Computed values

With rev-vdW-DF2, we obtain for the elementary step HCHO* → HCO* + H* on Ru(0001) precovered with 1.9 cyclopentadienyl groups per nm² (1.59 nm² cell) (remark: this method missed its lab check on clean surfaces' barriers; a reactant or product has no intact minimum) an activation barrier from the adsorbed reactant of 0.16 eV.
With RPBE//rev-vdW-DF2, we obtain for the reaction AlH3(N(CH3)3)* → AlH2(N(CH3)3)* + H* on Mo(110) precovered with 3.6 N(CH3)2 per nm² (1.12 nm² cell) (remark: the layer rearranges into a higher form than its reference, and a lower one may exist; it may split as it lands) an activation barrier from the adsorbed reactant of 0.07 eV.
With optB88-vdW//rev-vdW-DF2, we obtain for HF* + * → F* + H* on Co/Si-terminated CoSi2(110), with * a surface site (remark: the same calculation in rev-vdW-DF2 missed its lab check) an activation barrier from the adsorbed reactant of 0.39 eV and an energy of the transition state relative to the gas-phase reactant of 0.16 eV.
Calculations on the reaction Ni(EtCp)* → Ni(cyclo[C(CHCH3)CHCHCHCH])* + H* on Ni/Si-terminated NiSi(010) (axes b < a < c) with RPBE//rev-vdW-DF2 (remark: the barrier may be too low, as DFT didn't follow the whole path) yield an activation barrier from the adsorbed reactant of 0.91 eV.
With optB88-vdW//rev-vdW-DF2, we obtain for the reaction CH3OH* → CH3O* + H* on Ir(111) precovered with 2.9 CH2CHCH2 per nm² (1.03 nm² cell) (remark: the same calculation in rev-vdW-DF2 missed its lab check on clean surfaces' barriers) an activation barrier from the adsorbed reactant of 0.60 eV and a reverse activation barrier from the separately adsorbed products of 0.61 eV.
Calculations on the dissociation of adsorbed PF2O into adsorbed PFO and F on Pt(111) with optB88-vdW//rev-vdW-DF2 (remark: the same calculation in rev-vdW-DF2 missed its lab check) yield an activation barrier from the adsorbed reactant of 1.66 eV.
With rev-vdW-DF2, we obtain for the reaction Rh(CH2CHCHCH2)(Cp)* → Rh(CH2CHCHCH2)* + (Cp)* on Rh(211) precovered with 7.3 CO per nm² (1.78 nm² cell) (remark: this method missed its lab check on clean surfaces' barriers; DFT didn't follow the whole path) an activation barrier from the adsorbed reactant of 1.77 eV and an energy of the transition state relative to the gas-phase reactant of -1.34 eV.
Calculations on the reaction SiClCH3* → CH3* + SiCl* on Mo/Si-terminated tetragonal MoSi2(110) with r²SCAN+rVV10//rev-vdW-DF2 (remark: the same calculation in rev-vdW-DF2 missed its lab check) yield an activation barrier from the adsorbed reactant of 1.03 eV.
Calculations on cleavage of Al(CH3)2Cl* into Al(CH3)2* + Cl* on an Al3Ti(110) slab terminated by Al and pre-covered by 3.6 N(CH3)2 per nm² (1.4 nm² cell) with RPBE//rev-vdW-DF2 (remark: an adsorbed state may be short-lived; the layer rearranges into a higher form than its reference, and a lower one may exist; the reactant is unbound in this method, so this means little) yield an activation barrier from the adsorbed reactant of 0.91 eV.
With RPBE//rev-vdW-DF2, we obtain for the reaction CH3* → CH2* + H* on Ru/Si-terminated CsCl-type RuSi(110) precovered with 8.2 CH3 per nm² (0.97 nm² cell) (remark: the surface itself rearranges; the layer rearranges into a higher form than its reference, and a lower one may exist) an activation barrier from the adsorbed reactant of 0.46 eV, a reverse activation barrier from the separately adsorbed products of 0.46 eV and an energy of the transition state less that on the clean surface, both relative to the gas of 0.81 eV.
Calculations on CH3CH2CH3(ads) → CH3CHCH3(ads) + H(ads) on Al-terminated NiAl(100) with optB88-vdW//rev-vdW-DF2 (remark: the same calculation in rev-vdW-DF2 missed its lab check) yield an activation barrier from the adsorbed reactant of 0.94 eV and an energy of the transition state relative to the gas-phase reactant of 0.61 eV.
With RPBE//rev-vdW-DF2, we obtain for the dissociation of adsorbed SiF2N(CH3)2 into adsorbed SiFN(CH3)2 and F on Si/Ti-terminated C54 TiSi2(131) (a < b < c setting) an activation barrier from the adsorbed reactant of 0.04 eV.